Q: What does r2SCAN+rVV10 give for HfCl4 adsorbed on a full inhibitor layer of trichloro(propyl)silane (bound by Si(nPr)Cl3 + H* → SiC3H7Cl2* + HCl; 2.5 per nm²), less one molecule per cell, on a-HfO2 (6.7 OH/nm²) (1.19 nm² supercell) (remark: not checked against measurements; one patch of a glass that a learned potential made)?
A: The adsorption energy of the intact molecule, negative when bound is -1.88 eV.

Q: What does rev-vdW-DF2//r2SCAN+rVV10 give for H2 adsorbed on a full inhibitor layer of diethyl sulfide (bound by Et2S → C2H5S* + C2H5*; 2.2 per nm²) on bare TiN(100) slab (1.78 nm² supercell) (remark: r2SCAN+rVV10 missed its lab check on layers' densities and losses)?
A: The adsorption energy of the intact molecule, negative when bound is -0.09 eV.